DFT results

Q: What does r²SCAN give for BaPdZn₁₁ (C2/m)?
A: The L* is 87, the CIELAB a* (+ red, − green) is -1, the CIELAB b* is 1 and the chroma in the CIE L*a*b* colour space is 1.

Task: estimate the r²SCAN result for Sc₄GeN₃ (P6₃/mmc).
Answer: L* 68, CIELAB a* (+ red, − green) 6, CIELAB b* 6 and chroma in the CIE L*a*b* colour space 9

Task: estimate the r²SCAN result for BaPdIn₂Ge (I4mm).
Answer: L* 80, CIELAB a* (+ red, − green) -4, CIELAB b* 1 and chroma in the CIE L*a*b* colour space 4

Task: estimate the r²SCAN result for Ti₅PtSb₃ (P6₃/mcm).
Answer: L* 75, CIELAB a* (+ red, − green) 0.00, CIELAB b* 6 and chroma in the CIE L*a*b* colour space 6